Pt2B (space group Pnnm)
functional: r2SCAN+SOC
volume: 13.1 Å³/atom

orthorhombic Cu2 S2 Se2 Sn1 Zn1 (space group Cmm2, No. 35)
functional: WC
energy of formation: -0.38 eV/atom

tetragonal Al3 Mn2 (space group I4/mmm, No. 139)
functional: N12
calculated band gap: 0.00 eV
observed: Al3 Mn2 (phase not stated): band gap 0 eV (metallic, no gap)

tetragonal Ca2 F2 Se1 (space group I4/mmm, No. 139)
functional: ωB97X
calculated band gap: 8.28 eV

Hf3TiCN3 (space group Pmm2)
functional: PET-OMAD-S (machine-learned potential)
volume: 11.1 Å³/atom

tetragonal Al1 Ca1 Pd1 Si2 (space group I4̄m2, No. 119)
functional: r2SCAN+SOC
density of states within about 0.2 eV of the Fermi level: 0.208 states/eV per atom

hexagonal Au1 Ba1 O2 (space group P6₃/mmc, No. 194), +3.38% shear strain between [0001] and [11-20]
functional: MACE-MPA-0 (machine-learned potential)
energy relative to the unstrained cell: 0.612 meV/atom
shear stress: 0.238 GPa

chalcopyrite AgGaS₂ (space group I4̄2d, No. 122)
functional: DFT-HSE06
lattice constant a: 5.770 Å
density: 4.609 g/cm³
mean distance to the nearest neighbour: 2.361 Å
shortest distance from Ag to its first shell of neighbours: 2.570 Å
longest distance from Ag to its first shell of neighbours: 2.570 Å
observed: a = 5.755 Å, density 4.7 g/cm³ (chalcopyrite, 298 K)

tetragonal ordered AlP₀.₇₅As₀.₂₅ (space group I4̄2m, No. 121)
functional: DFT (LDA)
mean electron mass: 0.30 m_e

KAlS2 (space group R-3m)
functional: SOGGA
calculated band gap: 2.63 eV

monoclinic F8 Mg1 Nb1 O2 V1 (space group Cm, No. 8)
functional: rVV10
volume: 15.1 Å³/atom

orthorhombic Ge1 O2 (space group Fddd, No. 70)
functional: DFT-r2SCAN
calculated band gap: 3.18 eV
observed: Ge1 O2 (rutile, P42/mnm): optical gap 5.35 eV (direct-allowed transition)